Computed values

crystal  case  method  remark  stable charge state across the a-InGa₃Zn₂O₈ band gap [e]
Si_Al near the a-Al₂O₃/a-InGa₃Zn₂O₈ interface  5-coordinated site (all O) in amorphous InGa₃Zn₂O₈, 0.3 Å away from interface 1  HISS  one site in one model; shallow levels aren't counted  1